First-principles data

compound  space group  case  functional  remark  result
CrFeTe2  Imm2  (0 1 0)-oriented surface, 5.7 Å slab  LDA  -  density of states N(E) averaged over approximately EF ± 0.2 eV 0.862 states/eV per atom; spin polarisation of the electronic states near the Fermi level -12.21 %; maximum spin magnetic moment on a single atom 3.720 μ_B
Cu3Au-type PtCu3  -  (1 1 1)-oriented surface, 8.6 Å slab  r2SCAN  doubtful  density of states N(E) averaged over approximately EF ± 0.2 eV 0.320 states/eV per atom
rock-salt NbC  Fm-3m  (001) surface, 13.4 Å film  LDA  -  density of states N(E) averaged over approximately EF ± 0.2 eV 0.346 states/eV per atom
NiCuAl2  P4/mmm  (1 1 0)-oriented surface, 6.2 Å slab  PBE  -  density of states N(E) averaged over approximately EF ± 0.2 eV 0.426 states/eV per atom
L12 Fe3Pd  -  (1 1 1)-oriented surface, 8.5 Å slab  PBEsol  -  density of states N(E) averaged over approximately EF ± 0.2 eV 1.161 states/eV per atom; spin polarisation of the electronic states near the Fermi level -74.06 %; maximum spin magnetic moment on a single atom 2.785 μ_B
monoclinic CoGe  -  -  r2SCAN  -  density of states N(E) averaged over approximately EF ± 0.2 eV 0.502 states/eV per atom
fluorite-type LaH2  Fm-3m  -  LDA  -  density of states N(E) averaged over approximately EF ± 0.2 eV 0.318 states/eV per atom; average vF 5.082 10⁵ m/s
W2Mo  I4/mmm  (001) surface, 18.9 Å film  WC  -  density of states N(E) averaged over approximately EF ± 0.2 eV 0.787 states/eV per atom
Fe3Ni  Fm-3m  (1 1 0)-oriented surface, 7.9 Å slab  PBE  -  density of states N(E) averaged over approximately EF ± 0.2 eV 1.054 states/eV per atom; spin polarisation of the electronic states near the Fermi level -56.44 %; maximum spin magnetic moment on a single atom 2.830 μ_B
CoNi2Si6  Immm  (1 0 0)-oriented surface, 5.7 Å slab  PBEsol  -  density of states N(E) averaged over approximately EF ± 0.2 eV 0.569 states/eV per atom
TaNbP2  Pmm2  -  r2SCAN  -  density of states N(E) averaged over approximately EF ± 0.2 eV 0.095 states/eV per atom
hcp Hf  -  (10-10)-oriented surface, 10.9 Å slab  r2SCAN  -  density of states N(E) averaged over approximately EF ± 0.2 eV 1.283 states/eV per atom